Simulation summary

crystal; space group; system; theory; remark; result; observed
ordered Hf₀.₇₅Zr₀.₂₅Se₁.₅Te₀.₅; P2/m; neutral Se self-interstitial, supercell size: 24 atoms; rVV10; -; average DOS within approximately ±0.4 eV of the Fermi level 0.144 states/eV per atom; -
Ga₄V₂Zr; I4/mmm; (101) surface, thickness t = 12.0 Å; DFT-LDA; -; average DOS within approximately ±0.2 eV of the Fermi level 0.706 states/eV per atom; -
CoSBr; C2/m; two-dimensional (2D) nanosheet, 1-layer-thick film; DFT-LDA; -; calculated direct band gap 0.651 eV; -
W₄TaTi; Cmmm; -; DFT-LDA; doubtful: it includes the strain energy of another functional's geometry; formation enthalpy -0.09 eV atom⁻¹; -
Fr2TlRhF6; Fm-3m; Mg substituting for Tl, 1 in 4; DFT (r2SCAN); -; "unit cell dimension a 9.135 Å; mean dopant–neighbour distance over the 6 closest atoms 2.224 Å; volumetric strain based on volume per atom -5.524 %"; -
RuCo2NiPtAl5; Amm2; -; PET-OMat-S (machine-learned potential); -; formation enthalpy -0.69 eV atom⁻¹; -
MoRu3Al2; P4/mmm; (101) surface, 8.5 Å film; hybrid DFT (HSE06); doubtful: it includes the strain energy of another functional's geometry; specific surface energy 3.06 J/m²; -
LaSrNaBr₆; P3; neutral La self-interstitial, supercell size: 27 atoms; DFT (r2SCAN); -; "total spin magnetic moment of the cell 3 Bohr magnetons; largest atomic spin magnetic moment 0.718 Bohr magnetons"; -
CuO; I4/m; neutral H interstitial, 32-atom cell; DFT (r2SCAN); -; maximum host-atom displacement 0.807 Å; -
ZnCa₅O₆; C2/m; (010) surface, thickness t = 10.0 Å; vdW-DF3-opt2; -; electron affinity 2.04 eV; -
Al₂InN₃; Imm2; (100) surface, thickness t = 9.6 Å; DFT (r2SCAN); -; electron affinity 3.73 eV; -
Ni₄Pt₃Fe; Immm; (010) surface, thickness t = 3.7 Å; DFT (r2SCAN); -; calculated VBM–CBM gap 0.00 eV; -
wurtzite gallium(III) phosphide; -; (11-20) surface, thickness t = 3.8 Å; DFT (PBEsol); -; ionisation energy 5.80 eV; GaP (F-43m): ionisation energy = 5.86 eV
Nb2AlC MAX phase; P63/mmc; Bi substituting for Al, 1 in 8; r²SCAN+D3(BJ)-ATM; -; substitution energy 1.55 eV; -
AuInSb₂; P3m1; (11-20) surface, thickness t = 8.6 Å; r²SCAN+D4; doubtful: it includes the strain energy of another functional's geometry; specific surface energy 0.27 J/m²; -
CdBa; -; slab model of the (110) surface, about 9 Å thick, with calcium in place of the outermost barium; DFT (PBEsol); -; "mean NN distance 3.377 Å; out-of-plane distance between the outermost atoms 5.486 Å; distance from a substituent to the closest unsubstituted atom of the slab 3.315 Å"; -
IrK₂RbH₆; Fm-3m; substitutional Cs impurity at the Rb site, 1 out of 4; DFT (PBEsol); -; "calculated largest gap near E_F 3.246 eV; calculated energy separation between the highest filled and lowest empty states 3.246 eV"; -
AgSb2Te4; R-3m; -; rVV10; -; "average DOS within approximately ±0.2 eV of the Fermi level 0.606 states/eV per atom; shear modulus (VRH average) 13.31 GPa; VRH Young's modulus 36.18 GPa; c11 64.24 GPa; c12 35.14 GPa; c13 34.18 GPa"; -
YZr3Al8; P3m1; V substituting for Zr (next to 12 Al, 3 Y and 1 Zr), 1 in 9; DFT (PBEsol); -; substitution energy 1.73 eV; -
Ti3PtO; I4/mcm; -; DFT (r2SCAN); -; "unit cell dimension a 5.672 Å; lattice parameter c 8.427 Å"; -
Ba4SrZn5; P4/mmm; -; PET-OMAD-S (machine-learned potential); -; volume 31.1 Å3/atom; -
Cd2HgS2Se; Imm2; -; DFT (PBEsol); -; "shear modulus (VRH average) 16.15 GPa; VRH Young's modulus 44.31 GPa; isotropic Poisson ratio (VRH) 0.372; polycrystalline longitudinal sound velocity 3.621 km s⁻¹; polycrystalline transverse sound velocity 1.634 km s⁻¹"; -
B20 nickel monosilicide; -; substitutional Pb impurity at the Ni site, 25% Pb substitution; DFT (r2SCAN); -; "mean dopant–neighbour distance over the 7 closest atoms 3.098 Å; volumetric strain based on volume per atom 38.98 %"; -
ordered BaZr₀.₅Ti₀.₅O₃; Fm-3m; neutral Ti self-interstitial, supercell size: 40 atoms; DFT (r2SCAN); doubtful: the moment doesn't fit the electron count, so bands are partly filled on this k-mesh; "total spin magnetic moment of the cell 3.111 Bohr magnetons; largest atomic spin magnetic moment 1.369 Bohr magnetons"; -